Calculated properties

Within DD-RSH-CAM, Ba on Ga's site in ZnInGaO4 (R3m) (remark: a lower state may be missing; a further charge may be stable; this method missed its lab check) is found to have a minimum stable charge state of -1 e. Within r2SCAN meta-GGA, an O vacancy with added H near the interface of amorphous HfO2 on amorphous In2O3 (2.4 Å into the amorphous In2O3 from interface 1) (remark: one site in one model; a lower structure may be missing; the passivant doesn't stay bonded at the defect; includes a wider rearrangement of the stack; not checked against measurements) is found to have an E_bind of H (isolated-atom reference, positive = stable against loss of the atom), E_F at the amorphous In₂O₃ VBM of 4.33 eV, a detachment energy of hydrogen as a free atom when the Fermi level lies at midgap of amorphous In₂O₃ of 3.77 eV and an energy released on binding a free H atom, with the Fermi level at the conduction-band minimum of amorphous In₂O₃ of 3.20 eV.